{"formula": "Mn3Ru", "sg": "Cmcm", "xc": "DFT (r2SCAN)", "number of 3d electrons per manganese atom in filled states": 5.6, "occupied Mn 3d band centre relative to E_F [eV]": -3.13, "number of 4d electrons per ruthenium atom in filled states": 7.6, "occupied Ru 4d band centre relative to E_F [eV]": -2.36}
{"formula": "CaLaNi2Ge4", "sg": "Amm2", "xc": "DFT (r2SCAN)", "enthalpy of formation [eV atom⁻¹]": -0.7}
{"formula": "Nb2Ru3Ge2", "sg": "R3m", "xc": "DFT (r2SCAN)", "first-neighbor distance r(Nb–Ru) [Å]": 2.56, "first-neighbor distance r(Ru–Ge) [Å]": 2.56}
{"formula": "Hf6AlSn", "sg": "P4/mmm", "xc": "DFT (r2SCAN)", "D(E_F) with spin-orbit interaction [per eV per atom]": 0.80}
{"formula": "LiFe(CO3)(SO4)", "sg": "P21", "xc": "hybrid DFT (HSE06)", "theoretical bandgap [eV]": 3.3}
{"formula": "CoIr", "sg": "Pmma", "xc": "DFT (r2SCAN)", "net magnetization [Bohr magnetons per atom]": 0.0}
{"formula": "Y2ZrAu6", "sg": "C2/m", "xc": "DFT (r2SCAN)", "number of 4d electrons per yttrium atom in filled states": 2.2, "occupied Y 4d band centre relative to E_F [eV]": -2.96, "number of 4d electrons per zirconium atom in filled states": 3.0, "occupied Zr 4d band centre relative to E_F [eV]": -2.83, "number of 5d electrons per gold atom in filled states": 9.6, "occupied Au 5d band centre relative to E_F [eV]": -4.91}
{"formula": "Cs2KScAs2", "sg": "Ibam", "xc": "r2SCAN+rVV10", "energy separation ΔE to the next valence band [eV]": 0.34}
{"formula": "Mg3MnO2(BO3)2", "sg": "C2/m", "xc": "r2SCAN+U", "net magnetization [Bohr magnetons per atom]": 0.2}
{"formula": "YSe2", "sg": "Immm", "xc": "r2SCAN+rVV10", "hole effective mass along the b axis [mₑ]": 0.22, "effective mass of holes in the a direction [mₑ]": 0.49, "hole effective mass along the c axis [mₑ]": 2.6}
{"formula": "SrPd6Si4", "sg": "P-6m2", "xc": "DFT (r2SCAN)", "Sr 4d projected DOS at the Fermi level (states/eV per Sr atom)": 0.42, "Pd 4d projected DOS at the Fermi level (states/eV per Pd atom)": 0.21, "Si 3p projected DOS at the Fermi level (states/eV per Si atom)": 0.35}
{"formula": "Ni3CuBe2", "sg": "P4/mmm", "xc": "DFT (r2SCAN)", "mean Ni Bader volume [Å³]": 13.9, "mean Cu Bader volume [Å³]": 10.9, "mean Be Bader volume [Å³]": 2.0}